Simulation summary

DFT (r2SCAN) run on Li3NpO4 [Fmmm, no. 69] finished: E_f = -2.67 eV per atom
SCAN+rVV10 run on BaRhIrSi2 [I-4m2, no. 119] finished: E_f = -0.92 eV per atom